DFT results

rev-vdW-DF2 run on otherwise H-saturated Si(110) surface, band of the symmetric stretch of H bonded to B and Ge (one mode per cell) at the reacting site after the step B2H6(g) → BH3* + BH3(g) (at two bonded surface atoms (bare Ge and bare Ge)), 1.3 nm² cell (remark: not checked against measurements; the product may have lower forms) finished: infrared intensity (per cell, field normal to the surface) = 6.2 km/mol